Compound	Symmetry	Case	Functional	Remark	Result
Mo₂N	I4₁/amd	vacancy-mediated migration of Si, occupying the Mo lattice site, associated with a missing Mo atom	DFT (r2SCAN)	not checked against measurements; the host's order may not be its lowest; the perfect host can distort, which makes this less sure; activation energies built on it missed their lab check	3D migration barrier 2.29 eV; maximum saddle-point energy of the dopant-moving jumps, with the lowest dopant–vacancy pair as zero 2.29 eV
3C-SiC	-	migration of the Cr interstitial, path: the lowest for long-range travel, charge +1	DFT (r2SCAN)	not checked against measurements	Em 3.00 eV; ΔVm (> 0 if the migration barrier rises under compression) 4.0 Å3; rate of change of the diffusion barrier with equibiaxial tensile strain in the (001) plane -76 meV/%; minimum strain derivative of the migration barrier over orientations, uniaxial stress along [110] (tensile strain positive) -97 meV/%; max. dE_m/dε over orientations (uniaxial stress ∥ [110], tensile ε > 0) 16 meV/%
ZrAl	Cmcm	V(Al)	DFT (r2SCAN)	this method missed its lab check on diffusion in compounds; a lower path may exist; uses lower magnetic states in which it wasn't relaxed	migration barrier along b 4.96 eV; Qb (formation plus migration), stoichiometric composition at 300 °C 7.13 eV
Mo adatom on Si-terminated A15 Mo3Si(210)	-	non-reconstructed surface, lowest-γ termination	DFT-PBEsol	the same calculation in r2SCAN missed its lab check on pure metals' adatoms; this ideal face wouldn't be stable in equilibrium	energy barrier to migration parallel to [001] 1.72 eV; activation energy Q for [001] diffusion, formation plus migration, at exact stoichiometry and 300 °C 2.23 eV; energy barrier to migration at right angles to [001] 3.02 eV; diffusion activation energy Q = E_f + Em across [001], stoichiometric crystal at 300 °C 3.53 eV
the Al adatom on Al/Sc-terminated L12 Al3Sc(100)	-	ideal cut, lowest-energy termination	RPBE	the same calculation in r2SCAN missed its lab check on pure metals' adatoms	activation energy for migration 0.19 eV; Ea of diffusion, formation energy included, stoichiometric crystal at 300 °C 1.31 eV
WN	Pm3̄m	migration of the Ni interstitial	PBEsol on r2SCAN geometries	not checked against measurements; a lower path may be missing	3D migration barrier 5.44 eV; highest saddle-point energy along the Ni diffusion path relative to bulk Ni 7.08 eV
Rh	Fm-3m	H migration by the interstitial mechanism, path: the lowest for long-range travel	RPBE	-	Em 0.37 eV
diffusion of the interstitial O along the coincidence interface of Al3Sc(111) with O-terminated α-quartz SiO2(0001)	-	3:4 lattice match, 30° rotation, strains of 1.7% and 1.7% in SiO₂	RPBE	the same calculation in r2SCAN missed its lab check; an idealized interface; a lower structure may exist	[101̄] migration barrier 1.74 eV; [1̄21̄] migration barrier 1.74 eV; excess migration barrier over bulk for the easiest direction 1.22 eV; migration barrier in the easiest direction minus the bulk's, plus the segregation energy -1.08 eV
Al adatom on the Al/Zr-terminated (111) surface of Cu3Au-type Al₃Zr	-	unreconstructed surface	RPBE	the same calculation in r2SCAN missed its lab check on pure metals' adatoms	activation energy for migration 0.37 eV; Ea of diffusion, formation energy included, stoichiometric crystal at 300 °C 1.24 eV
Ru₂Al₃	I4/mmm	Alᵢ	DFT (r2SCAN)	this method missed its lab check on diffusion in compounds; uses lower magnetic states in which it wasn't relaxed	migration barrier in the basal plane 0.01 eV; activation enthalpy of diffusion perpendicular to c, ΔHf + ΔHm, at stoichiometry and 300 °C 5.30 eV
diffusion of the Si self-interstitial along the coincidence interface of Si-terminated CoSi2(111) with Ta-terminated WC-type TaN(0001)	-	7:12 lattice match, 10.9° rotation, strains of -2.2% and -2.2% in TaN	DFT-PBEsol	the same calculation in r2SCAN missed its lab check; an idealized interface; may depend on the cell's width	[1̄01] migration barrier 1.73 eV; [12̄1] migration barrier 1.73 eV
Al adatom on Al-terminated D513 Ni2Al3(10-11)	-	non-reconstructed surface, lowest-γ termination	RPBE	the same calculation in r2SCAN missed its lab check on pure metals' adatoms	energy barrier to migration parallel to [010] 0.76 eV; energy barrier to migration at right angles to [010] 0.97 eV
ZrN	Fm3̄m	vacancy-mediated migration of Ru, occupying the Zr lattice site, associated with a missing Zr atom	PBEsol on r2SCAN geometries	not checked against measurements; a lower path may be missing; activation energies built on it missed their lab check	3D migration barrier 2.99 eV; maximum saddle-point energy of the dopant-moving jumps, with the lowest dopant–vacancy pair as zero 2.99 eV
Ta₂N	P3̄1m	migration of the Ru interstitial	RPBE on r2SCAN geometries	not checked against measurements; a lower, disordered structure isn't counted	migration barrier within the (001) plane 0.66 eV; 3D migration barrier 1.37 eV; highest saddle-point energy along the Ru diffusion path relative to bulk Ru 7.17 eV
TiN	Fm-3m	Au migration by the vacancy mechanism, on N's site, paired with a vacancy of N	RPBE on r2SCAN geometries	not checked against measurements; activation energies built on it missed their lab check	3D migration barrier 3.09 eV; maximum saddle-point energy of the dopant-moving jumps, with the lowest dopant–vacancy pair as zero 2.05 eV
C54 TiSi₂	-	Ag–vacancy pair moving on the Ti sublattice, path: the lowest for long-range travel along one line	DFT (r2SCAN)	not checked against measurements	Em 4.33 eV
Ta atom adsorbed on Si-terminated C40-TaSi₂(101̄0)	-	top atoms rearranged into the most stable geometry found in the bulk-terminated surface cell	RPBE	the same calculation in r2SCAN missed its lab check on pure metals' adatoms; its lowest form is Ta on Si's site plus Si adatom; a lower path may exist; this form of the face wouldn't be stable in equilibrium	energy barrier to migration at right angles to [010] 2.04 eV; diffusion activation energy Q = E_f + Em across [010], stoichiometric crystal at 300 °C 3.57 eV; E_saddle (⊥ [010], relative to the unreconstructed defect) 1.46 eV
silicon monovacancy on the mixed rhodium–silicon termination of MnP-type RhSi(101)	-	top atoms rearranged into the most stable geometry found in the bulk-terminated surface cell	RPBE	the same calculation in r2SCAN missed its lab check on pure metals' adatoms	energy barrier to migration parallel to [010] 0.51 eV; activation energy Q for [010] diffusion, formation plus migration, at exact stoichiometry and 300 °C 1.27 eV
Ru	P6₃/mmc	Ru divacancy	RPBE	the same calculation in r2SCAN missed its lab check on diffusion in compounds, but not in pure metals	migration barrier in the basal plane 1.18 eV; Ea for diffusion in the a–b plane, including the defect formation energy 6.29 eV; activation energy for migration along [001] 1.18 eV; activation energy for diffusion along c (formation + migration) 6.29 eV
LaSi2	I41/amd	La-Si divacancy	RPBE	the same calculation in r2SCAN missed its lab check on diffusion in compounds; a lower path may exist	migration barrier in the basal plane 1.75 eV; activation enthalpy of diffusion perpendicular to c, ΔHf + ΔHm, at stoichiometry and 300 °C 3.16 eV; activation energy for migration along [001] 1.75 eV; Q∥c (formation plus migration), stoichiometric crystal at 300 °C 3.16 eV
Au	-	W–vacancy pair moving on the Au sublattice, path: the lowest for long-range travel	DFT-PBEsol	-	Em 1.89 eV
Cu₃Al	Pmmn	Cu on Al's site paired with one Al vacancy, in the setting with a < b	RPBE	the same calculation in r2SCAN missed its lab check on diffusion in compounds; its lowest form is Cu vacancy plus 2 × Cu on Al's site	a-axis diffusion barrier 0.80 eV; sum of defect formation energy and migration barrier along a, stoichiometric crystal at 300 °C 2.27 eV; migration barrier along the a axis relative to the lowest metastable state on the path 0.72 eV; Esp − E_unrec (∥ a), saddle point minus unreconstructed defect 0.70 eV; migration barrier along b 0.80 eV; Qb (formation plus migration), stoichiometric composition at 300 °C 2.27 eV
W₅Si₃	I4/mcm	V(W)	DFT (r2SCAN)	this method missed its lab check on diffusion in compounds	migration barrier in the basal plane 4.53 eV; activation enthalpy of diffusion perpendicular to c, ΔHf + ΔHm, at stoichiometry and 300 °C 5.02 eV; activation energy for migration along [001] 3.00 eV; Q∥c (formation plus migration), stoichiometric crystal at 300 °C 3.50 eV
TaN	P6̄m2	migration of the Ni interstitial	DFT (r2SCAN)	not checked against measurements	migration barrier within the (001) plane 4.36 eV; upper bound on the barrier to 3D long-range migration, Em 4.58 eV; highest saddle-point energy along the Ni diffusion path relative to bulk Ni 10.98 eV